At the r2SCAN level, the Sb_Bi defect in rhombohedral BiRhF6 in #148 (1 in 4) (remark: doubtful) shows an energy of substitution of 0.85 eV.

According to BEEF-vdW, Co substituting for Pd (next to 4 Mo and 8 Pd) in MgMoPd6 in P4/mmm (1 in 24) (remark: doubtful: it includes the strain energy of another functional's geometry) has an energy of substitution of 0.44 eV.

According to PBEsol, the Sb_Sn defect in monoclinic Na2CoSnO4 in #10 (1 in 4) has an energy of substitution of 1.23 eV.

At the r2SCAN level, the Ge_Al defect (site 1 of 2) in tetragonal GaAl4As3Sb2 in #119 (1 in 20) (remark: doubtful) shows an energy of substitution of 1.68 eV.

According to PBEsol, the Pb_In defect (site 1 of 2) in rhombohedral CdIn2SnO6 in #146 (1 in 6) has an energy of substitution of 2.16 eV.

According to r²SCAN+rVV10+SOC, the Bi_As defect in tetragonal Pd7ZnAs2Te2 in #139 (1 in 4) (remark: doubtful: it includes the strain energy of another functional's geometry) has an energy of substitution of 0.65 eV.

At the PBEsol level, the Zn_Cd defect (site 1 of 2) in orthorhombic ordered Mg0.25Cd0.75Te in #38 (1 in 12) shows an energy of substitution of 0.02 eV.

At the HSE06 level, the Pd_Ir defect (next to 6 Gd and 3 In) in trigonal GdIrIn in #157 (1 in 9) (remark: doubtful: it includes the strain energy of another functional's geometry) shows an energy of substitution of -0.62 eV.

According to PET-MAD-S 1.6 (machine-learned potential), the Cl_S defect (site 3 of 4) in monoclinic Hg2Zn3S4Se in #8 (1 in 20) has an energy of substitution of -0.44 eV.

At the PBEsol level, the Al_Nb defect in cubic perovskite BaNbO3 in #221 (1 in 7) shows an energy of substitution of -0.63 eV.

According to PBEsol, the In_Zn defect in rhombohedral Mg4Au2Zn in #166 (1 in 7) has an energy of substitution of 0.17 eV.

According to PET-OMat-S (machine-learned potential), the Sb_Si defect (4-fold site) in rhombohedral IrNiSi4 in #166 (1 in 16) has an energy of substitution of 1.53 eV.

At the r2SCAN level, the In_Mn defect in cubic MnCo2Sn in #225 (1 in 8) shows an energy of substitution of 1.61 eV.

At the r2SCAN level, the W_Nb defect (16-fold site) in rhombohedral Be3Nb in #166 (1 in 12) shows an energy of substitution of -0.15 eV.

According to HSE06, Te substituting for Ru in Ba3CaRu2O9 in P63/mmc (1 in 4) (remark: not the ground state) has an energy of substitution of -1.66 eV.

At the HSE06 level, the Y_La defect in hexagonal LaNi2In in #194 (1 in 8) (remark: doubtful: it includes the strain energy of another functional's geometry) shows an energy of substitution of -0.07 eV.

At the r2SCAN level, the Na_Ta defect in C15 Laves phase TaV2 (1 in 8) shows an energy of substitution of 4.76 eV.

According to HSE06, the Li_Ni defect in cubic Ni2GeO4 (nickel germanate) in #227 (1 in 8) (remark: doubtful: it includes the strain energy of another functional's geometry) has an energy of substitution of 0.91 eV.

According to SOGGA, the Cr_V defect (site 2 of 2) in hexagonal V4InC2As in #187 (1 in 16) has an energy of substitution of 0.86 eV.

According to LDA, the Ge_Al defect in tetragonal Sc6Al2CN in #139 (1 in 6) (remark: doubtful: it includes the strain energy of another functional's geometry) has an energy of substitution of -0.87 eV.

At the r2SCAN level, the In_Mg defect in tetragonal MgLa2Ir3Ge4 in #115 (1 in 4) shows an energy of substitution of 0.43 eV.

At the PBEsol level, Au substituting for Al (12-fold site) in Fe5Al8 in I-43m (1 in 16) shows an energy of substitution of 0.38 eV.

At the HSE06 level, the Sn_Al defect (site 1 of 3) in tetragonal RuCu4Al10 in #139 (1 in 20) shows an energy of substitution of 0.47 eV.

According to HSE06, the Sb_As defect (8-fold site) in monoclinic WAs2 (tungsten diarsenide) in #12 (1 in 24) (remark: doubtful: it includes the strain energy of another functional's geometry) has an energy of substitution of 0.71 eV.